Simulation summary

Task: estimate the HSE06 hybrid DFT result for the Cu_Y defect in cubic Y2O3 (Y site with 6 O ligands, mean bond length 2.28 Å, net spin moment 1 μB when the charge is +1 and 2 μB when it is 0, metastable geometry at charge +1) (remark: may be a broken-symmetry spin state; such values missed their lab check).
Answer: full width at half maximum of the emission band at 0 K for electron capture at charge +1 0.57 eV

Task: estimate the HISS result for the complex formed by silicon-site scandium and silicon-site vanadium in 4H-SiC (space group P6_3mc) (Si(k) and Si(k) sites, total magnetization 0 μ_B (q = 0) and 1 μ_B (q = -1), metastable structure at q = 0) (remark: such barriers missed their lab check, and real ones can be far lower).
Answer: classical electron capture barrier at charge 0 from the configuration coordinate diagram 1.93 eV, electron capture barrier from Marcus theory (initial charge state 0) 1.87 eV, classical barrier to hole trapping by the defect in charge state -1, from configuration-coordinate curves 0.92 eV and Marcus barrier for hole capture in charge state -1 0.82 eV

Q: What does DFT (PBEsol) give for one adsorbed tin atom at a step with a triangular microfacet (B type) on the (111) surface of rhodium (remark: the same calculation in r2SCAN+rVV10 missed its lab check on barriers)?
A: The activation energy for adatom hopping on the upper terrace is 0.131 eV, the ledge diffusion barrier, hopping at the foot of the step is 0.468 eV, the activation energy for hopping down over the step edge, starting at the upper edge is 0.560 eV, the ESB for a descending hop (descent transition state relative to terrace transition state) is 0.524 eV, the downhill exchange barrier at the step, from the upper edge is 0.605 eV and the Ehrlich–Schwoebel barrier for exchange (step-descent saddle energy minus terrace saddle energy) is 0.569 eV.

Q: What does HSE06 hybrid DFT give for the Mo_i defect in θ-Al2O3 (space group C2/m) (ground-state configuration along the migration path) (remark: a rival form or path lies close; the supercell may bias an open shell's anisotropy; not checked against measurements)?
A: The lowest principal value of the elastic dipole tensor for q = +2, EF = E_VBM (positive = expansive) is -1.3 eV, the elastic dipole P_mid (intermediate eigenvalue, positive for outward expansion of the crystal), charge +2, EF = VBM is 17.5 eV and the maximum principal elastic dipole, charge +2, EF − E_VBM = 0 (positive for expansion) is 44.7 eV.

Q: What does HSE06 on r²SCAN geometries give for a Zn atom (bonded to 4 O and 1 H; to 4 O without the defect; 2.16 Å from the defect) at an O vacancy holding two H (charge 0; as two H on metals; the missing O was bonded to 3 In; nearest metals In at 2.0 Å, In at 2.1 Å, In at 2.2 Å, In at 3.3 Å and Zn at 3.3 Å) in amorphous InZnO_x (In/Zn = 5/1) (remark: such values missed their lab check; a learned potential made the glass)?
A: The ⁶⁷Zn NMR quadrupolar coupling parameter C_Q is 25.0 MHz.

Q: What does RPBE on r²SCAN geometries give for aluminum diffusing by the vacancy mechanism in NbB2 (space group P6/mmm) (on the Nb sublattice, in a pair with one Nb vacancy) (remark: not checked against measurements; activation energies built on it missed their lab check)?
A: The migration barrier within the (001) plane is 4.99 eV, the Em (3D), upper bound is 7.73 eV and the peak energy of the highest impurity–vacancy exchange step, measured from the most strongly bound impurity–vacancy pair is 1.23 eV.

Q: What does RPBE give for S atom migration along the coincidence-matched Rh(111)/TiN(111) heterointerface with Ti-terminated TiN (16:13 coincidence cell, rotation angle 13.9°, TiN strained by -0.4% and -0.4%) (remark: the same calculation in r2SCAN missed its lab check; an idealized interface)?
A: The energy of substitutional S above the most favourable S configuration there is 0.00 eV, the energy of the S–vacancy complex on Rh sites above the most stable S configuration there is 0.56 eV and the relative stability of the S interstitial/interstitialcy (energy above the lowest-energy S state there) is 0.79 eV.

Q: What does HSE06 on r²SCAN geometries give for an O atom (bonded to 2 Ga and 1 Zn; 2.87 Å from the defect) at interstitial H (charge +1; as a hydroxyl; nearest metals Ga at 2.3 Å, Zn at 2.6 Å, Zn at 2.6 Å, Ga at 3.1 Å and Zn at 3.1 Å) in amorphous GaZnO_x (Ga/Zn = 2/1) (remark: such values missed their lab check; a learned potential made the glass; the sign means little, as η is near 1)?
A: The nuclear quadrupole coupling constant C_Q of ¹⁷O is 5.03 MHz.

Q: What does DD-PBE0 on HSE06 geometries give for a Sc_Al-Ti_Al pair in wurtzite AlN (charge -1, spin 1, about Cs symmetry, nucleus: Ti with 4 N at 2.03 to 2.22 Å, part of the defect and with the most spin) (remark: not checked against measurements)?
A: The CQ(⁴⁷Ti) is 15.8 MHz.

Task: estimate the CCSD(T) with measured sublimation enthalpies and rev-vdW-DF2's formation energy of the solid result for the reaction 13/3 Al(CH3CH(CH2)CH3)3(g) + [RuCl2(CO)3]2(g) → Ru2Al3(s) + 4/3 AlCl3(g) + 13 CH3C(CH2)CH3(g) + 6 CO(g) + 13/2 H2(g).
Answer: ΔrH(298 K) 4.85 eV

Q: What does PBEsol on r²SCAN geometries give for La on Ti's site in TiC (space group Fm-3m) (rich limits set by the pure elements or spontaneous vacancies, ignoring other compounds) (remark: not checked against measurements)?
A: The La impurity formation energy in the Ti-rich limit, referenced to bulk La is 6.09 eV and the La impurity formation energy in the C-rich limit, referenced to bulk La is 5.42 eV.

Task: estimate the HSE06 on r²SCAN geometries result for a Ga atom (bonded to 4 O; 1.84 Å from the defect) at an O vacancy (charge +2; the missing O was bonded to 1 Ga and 3 Zn; nearest metals Ga at 1.8 Å, Zn at 2.0 Å, Zn at 2.3 Å, Zn at 2.5 Å and Ga at 2.9 Å) in amorphous 1:1:4 indium-gallium-zinc oxide (remark: such values missed their lab check; a learned potential made the glass).
Answer: gallium-71 quadrupolar coupling C_Q -23.9 MHz

Q: What does r2SCAN meta-GGA give for an extra N atom in amorphous Al60Ti40 (in one cell, at the most stable site, with nearby atoms Ti 1.94, Ti 1.98, Ti 2.11, Ti 2.12, Ti 2.14 Å away) (remark: a learned potential made the glass)?
A: The N partial volume (approx.) is 3.5 Å3, the change in net moment of the cell on inserting nitrogen is -1.92 Bohr magnetons and the maximum host-atom displacement d_max (found for titanium) is 0.31 Å.

Q: What does r²SCAN + T-matrix and Boltzmann transport give for the Re_In defect in ZnInGaO4 (space group R3m) (ordered cell, q = +1, 3 unpaired spins, no phonon-electron scattering, n_def = 1e20 cm⁻³, isotropic average) (remark: this method missed its lab check on dopants that give free carriers; the defect's scattering is probably a little low; leaves out scattering by the defect's spin or reorientation; the real, disordered material conducts heat much less well; probably a little high, from the phonon mesh)?
A: The reduction in lattice thermal conductivity at room temperature is 6.7 % and the increase in thermal resistivity at room temperature is 3.0 m K/kW.

Q: What does PBEsol on HSE06 geometries give for a Sc_Zr-Sc_Zr pair in monoclinic ZrO2 (space group P2_1/c) (charge -1, spin 1/2, about C1 symmetry, nucleus: Sc with 7 O at 2.06 to 2.35 Å, part of the defect, 2.19 Å from the atom with the most spin) (remark: this charge is never the stable one)?
A: The local spin population from Voronoi analysis is -0.009 electrons.

Q: What does DD-RSH-CAM give for the Cu_In defect in zinc-blende InP (space group F-43m)?
A: The nearest-neighbour Cu–P distance, charge state -1 is 2.41 Å, the off-center displacement of Cu (charge state -1) is 0.03 Å, the nearest-neighbour Cu–P distance, charge state -2 is 2.35 Å and the off-center displacement of Cu (charge state -2) is 0.03 Å.

Q: What does r2SCAN meta-GGA give for a Ga atom (bonded to 5 O; 3.28 Å from the defect) at an O vacancy holding one H (charge +1; as H on metal; the missing O was bonded to 3 In; nearest metals In at 2.0 Å, In at 2.1 Å, In at 2.3 Å, Zn at 2.8 Å and Ga at 3.3 Å) in amorphous 3:1:1 indium-gallium-zinc oxide (remark: not checked against measurements; a learned potential made the glass; includes a lasting rearrangement of the glass; without the cell's charged background, about 0.2 eV higher per unit of positive charge; with the core hole its sign may differ)?
A: The initial-state Ga 1s core-level shift (CLS) from the mean Ga binding energy in the defect-free film is -0.17 eV and the initial-state chemical shift of the Ga 1s XPS binding energy from the same atom's defect-free value is 0.00 eV.

Task: estimate the r²SCAN+rVV10 result for a C atom (in C5H5Ni; bonded to H, 2 C and Ni; one of 5 alike) of reacted NiCp2 (split into C5H5Ni (on N) and C5H5 (on Ti)) on bare TiN (100) substrate (adsorbed at an areal density of 0.86/nm²) (remark: other products may be lower).
Answer: C–H bond length 1.08 Å, length of the shortest carbon–carbon bond 1.42 Å, largest bond length d(C–C) 1.43 Å, C–Ni bond length 2.12 Å and height relative to the topmost heavy atom of the surface before adsorption 3.4 Å

Q: What does PBEsol on r²SCAN geometries give for the recoil ejection of H from the surface of pristine Si(100) in the p(2×2) buckled-dimer reconstruction after an uptake of 5.1 HCl nm⁻² (H recoil perpendicular to and away from the surface, site 0.81 Å below the outermost atom, 1 H–Si surface bond, cell area 1.18 nm², 0 K) (remark: the same calculation in r2SCAN missed its lab check on differences between elements' cohesive energies)?
A: The energy cost of removing a neutral hydrogen atom with all atomic positions fixed is 3.63 eV.

Q: What does HSE06 hybrid DFT give for the Zn_In defect in bixbyite In2O3 (space group Ia-3) (C2-symmetric In site, neutral, 1 unpaired electron) (remark: its small supercell probably lowers the symmetry)?
A: The Zn self-force constant along the softest principal axis is 5.3 eV/Å², the intermediate principal on-site spring constant k_mid of zinc is 7.1 eV/Å² and the on-site force constant of Zn along the stiffest direction is 8.0 eV/Å².

Q: What does r²SCAN on r²SCAN+rVV10 geometries give for an unsupported (010) nanosheet comprising 6 cationic layers of orthorhombic Pca21-ZrO2 (polar axis c, unpassivated 2×1 cell, 1 Ti replacing Zr in a 54 Å² cell, dopants in the surface layer of cations) (remark: not checked against measurements)?
A: The energy to dissolve rutile TiO2 in the host and precipitate monoclinic ZrO2 is -0.512 eV per Ti and the vacuum-level step change ΔΔE_vac (doped minus undoped, dopant side minus opposite side) is -0.13 eV.

Q: What does r2SCAN meta-GGA give for boron hopping between interstitial positions in TaSi2 (space group P6_222) (at the highest saddle for in-plane diffusion in (001), B coordinated by 2 Si and 1 Ta, host Si displaced off lattice sites)?
A: The minimum B-Si distance is 1.86 Å, the minimum B-Ta distance is 2.20 Å, the B–vacancy distance (vacancy on the nearest ideal Si site) is 0.84 Å and the B jump distance is 2.39 Å.

Task: estimate the r2SCAN meta-GGA result for Re interstitial in a-TaB2 (atom relaxed after insertion at the largest voids, unweighted mean over sites) (remark: a learned potential made the glass).
Answer: net Bader charge on Re in the relaxed resting position -0.04 e, Re Bader volume at the local minimum 14.6 Å3, magnetic moment on Re at its relaxed site 0 Bohr magnetons and shortest interatomic distance from Re after relaxation 2.11 Å

Q: What does r²SCAN on HSE06 geometries give for Ti on Hf's site next to a vacancy of Hf in HfSiO4 (space group I41/amd) (charge -1, spin 1/2, about C1 symmetry, nucleus: O with 1 Si at 1.69 Å and 1 Hf at 2.36 Å, with the most spin) (remark: this charge is never the stable one; in a test radical the isotropic part was over 25% off the all-electron value)?
A: The Fermi contact hyperfine coupling a_iso of ¹⁷O is -89.2 MHz and the uniaxial hyperfine constant b of the oxygen-17 nucleus (A∥ = a + 2b) is -118 MHz.

Q: What does r2SCAN meta-GGA give for As on Al's site at the Al core of the 30° Shockley partial in AlAs (space group F-43m) (Burgers vector 1/6⟨112⟩, line along ⟨110⟩, glide plane (111), core structure: glide set, with its core atoms paired along the line, one defect per 16.1 Å of line)?
A: The shortest interatomic distance to As at the core in charge state +2 is 2.44 Å, the Loewdin partial charge of the arsenic atom at the dislocation core, for overall defect charge +2 is 0.19 e, the distance of the lowest-energy site from the dislocation core centre, charge state +2 is 0.6 Å and the excess Voronoi cell volume in the defect-free core at its preferred segregation site (charge state +2) is 0.9 %.

Q: What does DFT (PBEsol) give for the band of the Ru-O stretch of OH bonded to Hf and Ru (mixed with the bend of OH bonded to Hf and Ru; one mode per cell) at the reacting site after the step O-H* + Ru(EtCp)(dmpd) → O-Ru(EtCp)* + Hdmpd (dmpd = 2,4-dimethylpentadienyl) on hydroxylated (-111) face of monoclinic-phase HfO2 with singly coordinated OH at 2.3 nm⁻² and bridging OH at 2.3 nm⁻² (cell area 1.3 nm²) (remark: such values missed their lab check in r2SCAN+rVV10; the product may have lower forms; less sure, as it couples to atoms that were held)?
A: The harm. freq. is 493 cm^-1.

Q: What does HSE06 on r²SCAN geometries give for an O atom (bonded to 1 In and 2 Ga at 1.81 to 2.09 Å) in amorphous 3:2:1 indium-gallium-zinc oxide (sample 4, generated by quenching, no defect introduced) (remark: such values missed their lab check; a learned potential made the glass)?
A: The nuclear quadrupole coupling constant C_Q of ¹⁷O is 6.61 MHz.

Task: estimate the r²SCAN on HSE06 geometries result for the Zn_i defect in diamond-cubic Ge (at the measured lattice, charge +1, spin 1/2, about Td symmetry, nucleus: Ge with 4 Ge at 2.44 to 2.45 Å, 5.02 Å from the atom with the most spin, mean of 4 alike) (remark: probably depends on the cell's size).
Answer: local spin population from Voronoi analysis 0.056 electrons

Task: estimate the r2SCAN meta-GGA result for AlAs (space group F-43m) doped with 6.8×10²⁰ cm⁻³ Si occupying 3.12% of the Al sublattice (periodic dopants in the neutral charge state, lattice vectors of the r2SCAN-relaxed undoped host, spin-orbit effects omitted) (remark: the same calculation in HSE06 missed its lab check).
Answer: Fermi level with the valence band maximum set to zero 2.071 eV, electron Drude effective mass 0.453 m₀ and unscreened plasma frequency 1.44 eV

Q: What does transition-state theory on r²SCAN+rVV10 give for a single Nb adatom on Mo(211) (remark: this method missed its lab check on barriers; the slab's magnetism may be an artefact; the prefactor is assumed, and may be tenfold off)?
A: The site-exchange rate per path with a top-layer atom, 25 °C is 1.3e-10 s⁻¹, the site-exchange rate per path with a top-layer atom, 100 °C is 3.9e-06 s⁻¹, the site-exchange rate per path with a top-layer atom, 250 °C is 0.50 s⁻¹ and the site-exchange rate per path with a top-layer atom, 400 °C is 340 s⁻¹.

Q: What does r2SCAN meta-GGA give for O_i near the SiO2/Si(001) interface in model 3 (site in a-SiO2 at 2.4 Å from interface no. 1, coordinated by 2 Si in the 0 state and by 2 Si in the -2 state) (remark: one site in one model; shallow levels aren't counted; the defect moves or rebonds away from this site; its depth differs with its charge)?
A: The most stable defect charge state with the Fermi energy at the top of the silicon valence band is 0.00 e and the stable charge q with the Fermi energy at the bottom of the Si conduction band is -2 e.

Q: What does r2SCAN meta-GGA give for the TiB2(10-10) surface (space group P6/mmm) (AlB2-type structure, relaxed 1×1 slab of 15.7 Å, cut between atomic planes spaced 0.87 Å, one face ending in B and the other in Ti, Ti-terminated face, Ti atom 2.50 Å deeper than the outermost atom) (remark: r2SCAN probably overstates the clean faces' magnetism)?
A: The atomic displacement along the outward surface normal from the bulk-truncated position is 0.01 Å, the displacement parallel to the surface from the ideal bulk site is 0.00 Å, the net Bader charge is 1.51 e and the minimum Ti-B distance is 2.38 Å.